Calculated properties

Compound & Symmetry & System & Functional & Result \\
\hline
GeSbTe & Pnna, No. 52 & - & HISS & theoretical minimum direct energy gap 1.435 eV; direction-averaged hole mass m_h (harmonic mean) 0.642 m_0 \\
CaYCuTe3 & P2_1/m, No. 11 & - & HSE12s & theoretical minimum direct energy gap 1.189 eV \\
Sr2ScNbO6 & P21/c & (010) surface, 11.4 Å film & r2SCAN meta-GGA & theoretical minimum direct energy gap 3.325 eV \\
Mo3S5Te & Cm, No. 8 & two-dimensional (2D) nanosheet, number of layers: 2 & HSE06+D3 & theoretical minimum direct energy gap 1.385 eV \\